Computed values

crystal	case	theory	remark	result
bare monoclinic HfO$_{2}$($\bar{1}$11) slab	one impact of a neutral 50 eV Ar atom, incident at 30° from the normal, on a line that passes 0.55 Å from Hf 1.2 Å below the top and 1.68 Å from O 0.6 Å below the top, slab at 0 K	r2SCAN molecular dynamics	not checked against measurements; one trajectory, not a mean	final kinetic energy of the scattered Ar atom 23.87 eV; E$_{f}$/E$_{i}$ of the scattered Ar 47.7 %; outgoing angle of the reflected argon atom with respect to the surface normal 34 degrees; scattering angle θ of reflected argon (from the direction of incidence) 126 degrees
bare Si(111), with adatoms and rest atoms (2×2)	one impact of a neutral 25 eV Ar atom, incident along the normal, on a line that passes 1.28 Å from Si 1.3 Å below the top and 1.35 Å from Si 1.8 Å below the top, slab at 0 K	r2SCAN molecular dynamics	not checked against measurements; one trajectory, not a mean	final kinetic energy of the scattered Ar atom 3.31 eV; E$_{f}$/E$_{i}$ of the scattered Ar 13.2 %; outgoing angle of the reflected argon atom with respect to the surface normal 20 degrees; scattering angle θ of reflected argon (from the direction of incidence) 160 degrees
(111) face of copper, initially clean, with 9.1 Cl per nm² added	one impact of a neutral 35 eV Ar atom, incident along the normal, aimed at a point 0.1 Å from the middle of the widest gap between the top atoms, on a line that passes 0.09 Å from Cu 0.5 Å below the top and 1.39 Å from Cu 2.5 Å below the top, slab at 0 K	r2SCAN molecular dynamics	not checked against measurements; one trajectory, not a mean	final kinetic energy of the scattered Ar atom 4.13 eV; E$_{f}$/E$_{i}$ of the scattered Ar 11.8 %; outgoing angle of the reflected argon atom with respect to the surface normal 2 degrees; scattering angle θ of reflected argon (from the direction of incidence) 178 degrees
clean TiN(100)	one impact of a neutral 50 eV Ar atom, incident along the normal, aimed at a point 0.1 Å from the highest Ti atom, on a line that passes 0.10 Å from Ti 0.2 Å below the top and 0.10 Å from N 2.2 Å below the top, slab at 0 K	r2SCAN molecular dynamics	not checked against measurements; one trajectory, not a mean	final kinetic energy of the scattered Ar atom 4.04 eV; E$_{f}$/E$_{i}$ of the scattered Ar 8.1 %; outgoing angle of the reflected argon atom with respect to the surface normal 11 degrees; scattering angle θ of reflected argon (from the direction of incidence) 169 degrees
NH$_{2}$/NH-bearing β-Si$_{3}$N$_{4}$(0001) (6.0 and 6.0 per nm² respectively) after 6.0 exchanges per nm² of NH$_{2}$ for Cl	one impact of a neutral 50 eV Ar atom, incident along the normal, aimed at a point 0.1 Å from the highest Si atom, on a line that passes 1.00 Å from Cl 1.7 Å above the top and 0.10 Å from Si 0.1 Å below the top, slab at 0 K	r2SCAN molecular dynamics	not checked against measurements; one trajectory, not a mean	final kinetic energy of the scattered Ar atom 3.05 eV; E$_{f}$/E$_{i}$ of the scattered Ar 6.1 %; kinetic energy of the Cl ejected from the front 4.56 eV; exit angle of the Cl ejected from the front (from the normal) 45 degrees; outgoing angle of the reflected argon atom with respect to the surface normal 26 degrees; scattering angle θ of reflected argon (from the direction of incidence) 154 degrees